Formula	Space group	System	Theory	Remark	Surface energy γ [J/m²]
TiGa$_{2}$	#141	(001) face, film thickness 12.1 Å	r2SCAN meta-GGA	-	1.37
CsHgTlCl$_{6}$	#149	(11$\bar{2}$0) face, film thickness 3.4 Å	rev-vdW-DF2	doubtful: it includes the strain energy of another functional's geometry	0.13
Zr$_{3}$Rh$_{2}$PdAl$_{3}$	#189	(10$\bar{1}$0) face, film thickness 6.2 Å	rev-vdW-DF2	doubtful: it includes the strain energy of another functional's geometry	2.23
LaIrAl	#62	(010) face, film thickness 6.4 Å	r2SCAN meta-GGA	-	1.25
CaC2-type yttrium dicarbide	-	(001) face, film thickness 12.3 Å	DFT-LDA	doubtful: it includes the strain energy of another functional's geometry	1.31
SnGe2Se2Te	Cmc21	(110) surface, 17.1 Å film	PET-MAD-S 1.6 (machine-learned potential)	-	0.07
BaAuSn$_{3}$	#107	(100) face, film thickness 5.0 Å	HSE06 hybrid DFT	doubtful: it includes the strain energy of another functional's geometry	0.51
Mn$_{3}$Ge	#194	(10$\bar{1}$1) face, film thickness 12.0 Å	HISS	doubtful: it includes the strain energy of another functional's geometry	0.90
Mg$_{4}$PtSi$_{2}$	#166	(11$\bar{2}$0) face, film thickness 6.6 Å	HISS	doubtful: it includes the strain energy of another functional's geometry	0.96
PrCu2Si2	I4/mmm	(100) surface, 4.0 Å film	DFT (PBEsol)	-	1.70
ZnBi$_{2}$O$_{6}$	#162	(11$\bar{2}$0) face, film thickness 8.2 Å	vdW-DF2	doubtful: it includes the strain energy of another functional's geometry	0.81
RhSb2	P21/c	(001) surface, 12.0 Å film	DFT (PBEsol)	-	1.01